Within rev-vdW-DF2//r²SCAN+rVV10, the reaction O-H* + TiBr4 → O-TiBr3* + HBr on amorphous SiO2 with 4.1 OH per nm² (1.45 nm² cell) (remark: r2SCAN+rVV10 missed its lab check on barriers; a higher saddle may lie on the way; a lower path may exist; one patch of a glass that a learned potential made; the adsorbed and transition states count from slightly different forms of the surface; the slab has a lower form) is found to have a surface reaction barrier starting from the adsorbed state of 0.49 eV. The reaction acetone → C3H5O* + H* (by C-H scission, with the H going to the surface's N) on bare TiN(100) (1.16 nm² cell) was studied in r²SCAN+rVV10 (remark: this method missed its lab check on barriers; its electronic state is in doubt), where its surface reaction barrier starting from the adsorbed state equals 1.15 eV and its ΔE<sub>TS</sub> (vs. separated reactants) equals -0.18 eV. Within RPBE//r²SCAN+rVV10, the reaction N-H* + Si(nPr)(OMe)3 → N-Si(nPr)(OMe)2* + MeOH (first ligand exchange) on β-phase Si<sub>3</sub>N<sub>4</sub>(0001) with surface group densities of 6.0 nm⁻² (NH<sub>2</sub>) and 6.0 nm⁻² (NH) (in-plane supercell area 1.50 nm²) (remark: r2SCAN+rVV10 missed its lab check on barriers; a higher saddle may lie on the way) is found to have a barrier height referenced to the adsorbed state of 1.79 eV, a relative energy of the transition state (zero = separated reactants) of 2.06 eV, an activation energy of the reverse reaction starting from the adsorbed products of 1.23 eV and an energetic span δE, max(E<sub>j</sub> − E<sub>i</sub>) with state j after state i, desorption included of 2.06 eV. Within r²SCAN+rVV10, the reaction Cl* + H* → HCl(g) (recombinative desorption) at neighbouring atoms of two dimers in one row (Ge-Cl and Ge-H) on otherwise H-covered Si(001)-2×1, with its top two layers of Ge (2.36 nm² cell) (remark: this method missed its lab check on barriers; the saddle may be that of another motion) is found to have a reaction barrier of 2.08 eV, an activation energy of the reverse reaction starting from the adsorbed products of 0.01 eV and an energetic span δE, max(E<sub>j</sub> − E<sub>i</sub>) with state j after state i, desorption included of 2.42 eV. Within rev-vdW-DF2//r²SCAN+rVV10, the reaction Si-H* + SiMe3Cl → Si-SiMe3* + HCl (ligand exchange on a hydrogen-ended surface) on Si(100)-(2×1), with one H on each dimer atom (1.18 nm² cell) (remark: not checked against measurements) is found to have a barrier height referenced to the adsorbed state of 1.72 eV, a relative energy of the transition state (zero = separated reactants) of 1.42 eV, an activation energy of the reverse reaction starting from the adsorbed products of 0.67 eV and an energetic span δE, max(E<sub>j</sub> − E<sub>i</sub>) with state j after state i, desorption included of 1.72 eV. The reaction C4H12NOSi* + H2O → C4H13NOSi + OH* at a full inhibitor layer of bis(dimethylamino)dimethylsilane (bound by SiMe2(NMe2)2 + H* → SiC4H12N* + C2H7N; 1.7 per nm²) on amorphous HfO<sub>2</sub> with 6.7×10¹⁴ OH/cm² (in-plane cell area 1.19 nm²) was studied in r²SCAN+rVV10 (remark: this method missed its lab check on layers' densities and losses; one patch of a glass that a learned potential made), where its surface reaction barrier starting from the adsorbed state equals 0.54 eV, its ΔE<sub>TS</sub> (vs. separated reactants) equals -0.08 eV, its energy of the adsorbed products relative to the separated reactants equals -0.10 eV, its overall reaction energy, separated reactants to separated products equals 0.99 eV and its ΔE<sub>des</sub> (gaseous product) equals 1.09 eV. The reaction RuCp2 → C10H9Ru* + H* (by C-H scission; RuCp2 = bis(cyclopentadienyl)ruthenium) on clean Cu(111) surface (in-plane cell area 0.88 nm²) was studied in optB88-vdW//r²SCAN+rVV10 (remark: r2SCAN+rVV10 missed its lab check on barriers), where its surface reaction barrier starting from the adsorbed state equals 1.08 eV and its ΔE<sub>TS</sub> (vs. separated reactants) equals 0.40 eV. Within r²SCAN+rVV10, the reaction O-H* + AlBr3 → O-AlBr2* + HBr (first ligand exchange) on hydroxylated alpha-Al<sub>2</sub>O<sub>3</sub> (0001) surface with 15.3 bridging OH groups per square nanometre (in-plane supercell area 1.37 nm²) (remark: this method missed its lab check on barriers) is found to have a barrier height referenced to the adsorbed state of 1.18 eV, a relative energy of the transition state (zero = separated reactants) of -1.80 eV, an activation energy of the reverse reaction starting from the adsorbed products of 0.35 eV and an energetic span δE, max(E<sub>j</sub> − E<sub>i</sub>) with state j after state i, desorption included of 1.41 eV. The reaction O-H* + MoF6 → O-MoF5* + HF on fully OH-covered 4H-SiC(0001) with one OH on each top Si site (in-plane cell area 0.98 nm²) was studied in rev-vdW-DF2//r²SCAN+rVV10 (remark: r2SCAN+rVV10 missed its lab check on barriers; a higher saddle may lie on the way; an electron probably moves on adsorption; on the hexagonally stacked one of this polytype's two terraces), where its surface reaction barrier starting from the adsorbed state equals 0.39 eV. The reaction O-H* + Ti(OiPr)4 → O-Ti(OiPr)3* + iPrOH (first ligand exchange) on hydroxylated (001) surface of anatase TiO<sub>2</sub>, bearing 4.7 terminal OH groups per square nanometre (in-plane supercell area 1.28 nm²) was studied in r²SCAN+rVV10 (remark: this method missed its lab check on barriers; a barrierless path may exist; a lower path may exist), where its barrier height referenced to the adsorbed state equals 0.17 eV, its relative energy of the transition state (zero = separated reactants) equals -1.41 eV, its activation energy of the reverse reaction starting from the adsorbed products equals 0.07 eV and its energetic span δE, max(E<sub>j</sub> − E<sub>i</sub>) with state j after state i, desorption included equals 1.03 eV. Within r²SCAN+rVV10, the reaction Ga (adatom) + Ge (top layer) → Ga (top layer) + Ge (adatom) (an adatom's exchange into the top layer) on otherwise bare Si(001)-2×1 surface with a full top layer of Ge atoms (in-plane supercell area 2.36 nm²) (remark: not checked against measurements) is found to have a reaction barrier of 0.81 eV and a ΔE‡_rev of 0.54 eV. Within r²SCAN+rVV10, the etch step *AlBr + *Br → AlBr2(g) (the Al is an adatom, and takes Br from the terrace) on (110) NiAl with 4.3 Br nm⁻² on its terrace (0.92 nm² slab cell) (remark: not checked against measurements) is found to have an activation energy E<sub>a</sub> of 0.03 eV and an E<sub>a</sub>,rev (from the adsorbed products) of 0.25 eV. The ligand transfer F* + AlCl(CH3)2 → Cl* + AlF(CH3)2, which hands Cl to a top Ga atom (originally bonded to 6 F) on GaF3(01-12) at its sixfold site (2.01 nm² cell) was studied in ωB97M-V//r²SCAN+rVV10 (remark: r2SCAN+rVV10 missed its lab check on barriers; a higher saddle may lie on the way; a lower path may exist), where its activation energy from the initial state equals 0.96 eV, its apparent activation barrier relative to the separated reactants equals -1.30 eV, its E<sub>a</sub>,rev (from the adsorbed products) equals 1.74 eV and its highest overall barrier between any state and a later state, with the desorption step counted equals 2.57 eV.